Computed values

1. monoclinic K₂GaYO₄ in P2/m, cell parameters taken from K₂GaInO₄: HSE06 hybrid DFT mean distance to the nearest neighbour 2.229 Å, mean distance from the Y site to its 6 nearest neighbours 2.223 Å
2. orthorhombic Mg₂SO in Cmmm, +5.4% [010]/[100] shear strain: r2SCAN meta-GGA mean distance to the nearest neighbour 2.094 Å, shortest distance from O to its first shell of neighbours 1.988 Å, longest distance from O to its first shell of neighbours 2.037 Å